Calculations on Sb hopping along Si³⁺-O-Si⁴⁺ at a Si(110)/SiO2 interface, model A (across 19: Si-O-Si 143°) at -1.2% strain with HSE06 (VASP, on relaxed structures) yield a formation energy relative to the atom in crystalline Si of 4.12 eV, an energy change in the hop of -1.82 eV and a migration barrier of 0.196 eV.

With PET-MAD (a learned potential), we obtain for the Ge jump along the O-Si⁴⁺-O unit at site 4, with Si-O-Si angles of 126° and 162°, in model A of the Si(001)/SiO$_{2}$ interface strained by -3.6% a formation energy relative to the atom in crystalline Si of 4.15 eV and an energy change in the hop of 0.596 eV.

Calculations on O hopping along Si²⁺-NH(for O)-Si³⁺ at a Si(001)/SiO2 interface, model A (across 26: Si-O-Si 157°) at +2.5% strain with PET-MAD (a learned potential) yield a formation energy relative to the atom in crystalline Si of 3.53 eV and a migration barrier of 0.16 eV.

With PET-MAD (a learned potential), we obtain for the elementary silicon diffusion step at +0.7% strain across the O–Hf–O unit, with Si(IV) replaced by Hf, at the SiO$_{2}$-on-Si(001) boundary (structural model A, around site 32, 167° and 165° Si–O–Si bridges) a formation energy relative to the atom in crystalline Si of 3.08 eV and a migration barrier of 1.93 eV.

Calculations on Si migration along the Si⁰–Si¹⁺–O pathway at the Si(111)/SiO$_{2}$ interface under -2.0% strain (model A, entry 18, Si–Si distance 2.39 Å, Si–O–Si angle 135°) with HSE06 yield a formation energy relative to the atom in crystalline Si of 3.53 eV and a migration barrier of 0.358 eV.

With PET-MAD (a learned potential), we obtain for the elementary silicon diffusion step at +0.7% strain across the O–Sn–O unit, with Si(IV) replaced by Sn, at the SiO$_{2}$-on-Si(001) boundary (structural model A, around site 8, 134° and 125° Si–O–Si bridges) a formation energy relative to the atom in crystalline Si of 2.56 eV and an energy change in the hop of -2.73 eV.

With PET-MAD (a learned potential), we obtain for H hopping along O-Si⁴⁺-O at a Si(111)/SiO2 interface, model E (around 20: Si-O-Si 139° and 148°) at -1.5% strain a formation energy relative to the atom in crystalline Si of -0.149 eV and a migration barrier of 0.163 eV.

With PET-MAD (a learned potential), we obtain for N hopping along Sn(for Si⁰)-Si³⁺-S(for O) at a rough Si(001)/SiO2 interface (entry 19: Si-Si 2.35 Å, Si-O-Si 140°) a formation energy relative to the atom in crystalline Si of -1.46 eV and a migration barrier of 2.06 eV.